First-principles data

When a (100)-oriented Nb2MnSi2 surface (space group P4/mbm) (12.6 Å film) is calculated with BEEF-vdW (remark: not the ground state), the work function is 4.1 eV.
We ran r2SCAN on a (110)-oriented Ru4PdSi5 surface (space group P4/mmm) (8.3 Å film) and found that its work function is 4.9 eV.
When a (10-10)-oriented GaAl2C surface (space group P63/mmc) (5.3 Å film) is calculated with r2SCAN (remark: doubtful), the work function is 4.1 eV.
We ran v2-sregTM on a (100)-oriented Pd5Au2Sb surface (space group I4/mmm) (10.2 Å film) and found that its work function is 4.9 eV.